Compound	Symmetry	System	Functional	Cleavage energy [J/m²]
Sn3S4Se2	Cm, #8	two-dimensional crystal, number of layers: 2	PET-OMat-S+D3(BJ) (machine-learned potential)	0.3